Computed values

At the r2SCAN+SOC level, a neutral Mg-on-La antisite in MgLa2Sn9 (P4/mmm) (24-atom cell, from the pure elements) shows an E_form of 2.57 eV.
At the r2SCAN level, a neutral vacancy on the Ge sublattice (site 3 of 4) in ordered Sn0.3125Ge0.25Si0.4375 (Pm) (32-atom cell, from the pure elements) shows an E_form of 0.65 eV.